{"formula": "monoclinic Cu2Mg(PO4)2", "sg": "No. 14", "xc": "r²SCAN+U, from the elastic constants", "polycrystalline P-wave velocity V_P [km/s]": 6.26, "transverse elastic wave velocity v_t of the polycrystalline material [km/s]": 3.54, "θ_D from the elastic constants C_ij [K]": 506}
{"formula": "chalcopyrite ZnGeP2", "sg": "I-42d", "experimental value": "Debye temperature 428 K (low-temperature limit, T to 0 K)", "xc": "r²SCAN, from the elastic constants", "polycrystalline P-wave velocity V_P [km/s]": 6.15, "transverse elastic wave velocity v_t of the polycrystalline material [km/s]": 3.64, "θ_D from the elastic constants C_ij [K]": 439}
{"formula": "orthorhombic CsAgThS3", "sg": "No. 63", "xc": "r²SCAN+rVV10, from the elastic constants", "polycrystalline P-wave velocity V_P [km/s]": 3.41, "transverse elastic wave velocity v_t of the polycrystalline material [km/s]": 2.00, "θ_D from the elastic constants C_ij [K]": 210}
{"formula": "orthorhombic Cu3VO6", "sg": "No. 36", "xc": "r²SCAN+U, from the elastic constants", "polycrystalline P-wave velocity V_P [km/s]": 4.79, "transverse elastic wave velocity v_t of the polycrystalline material [km/s]": 2.69, "θ_D from the elastic constants C_ij [K]": 366}
{"formula": "tetragonal Ga4GeSb2Te", "sg": "No. 121", "xc": "r²SCAN+rVV10, from the elastic constants", "polycrystalline P-wave velocity V_P [km/s]": 4.25, "transverse elastic wave velocity v_t of the polycrystalline material [km/s]": 2.50, "θ_D from the elastic constants C_ij [K]": 272}
{"formula": "monoclinic Ag2B2SeS3", "sg": "No. 5", "xc": "r²SCAN, from the elastic constants", "polycrystalline P-wave velocity V_P [km/s]": 4.97, "transverse elastic wave velocity v_t of the polycrystalline material [km/s]": 2.29, "θ_D from the elastic constants C_ij [K]": 298}
{"formula": "tetragonal KAuSe2", "sg": "No. 127", "xc": "r²SCAN, from the elastic constants", "polycrystalline P-wave velocity V_P [km/s]": 2.64, "transverse elastic wave velocity v_t of the polycrystalline material [km/s]": 1.43, "θ_D from the elastic constants C_ij [K]": 150}
{"formula": "orthorhombic Cd2ZnS3", "sg": "No. 36", "xc": "r²SCAN, from the elastic constants", "polycrystalline P-wave velocity V_P [km/s]": 4.54, "transverse elastic wave velocity v_t of the polycrystalline material [km/s]": 2.17, "θ_D from the elastic constants C_ij [K]": 254}
{"formula": "K2Ca4Si8O21", "sg": "P-1", "xc": "r²SCAN, from the elastic constants", "polycrystalline P-wave velocity V_P [km/s]": 6.79, "transverse elastic wave velocity v_t of the polycrystalline material [km/s]": 3.87, "θ_D from the elastic constants C_ij [K]": 532}
{"formula": "LiVOF3", "sg": "P21", "xc": "r²SCAN+U, from the elastic constants", "polycrystalline P-wave velocity V_P [km/s]": 5.21, "transverse elastic wave velocity v_t of the polycrystalline material [km/s]": 3.14, "θ_D from the elastic constants C_ij [K]": 439}
{"formula": "cubic Ge3Sb4O12", "sg": "No. 220", "xc": "r²SCAN, from the elastic constants", "polycrystalline P-wave velocity V_P [km/s]": 4.13, "transverse elastic wave velocity v_t of the polycrystalline material [km/s]": 2.72, "θ_D from the elastic constants C_ij [K]": 355}
{"formula": "layered LiNbO2", "xc": "r²SCAN, from the elastic constants", "polycrystalline P-wave velocity V_P [km/s]": 7.40, "transverse elastic wave velocity v_t of the polycrystalline material [km/s]": 4.39, "θ_D from the elastic constants C_ij [K]": 664}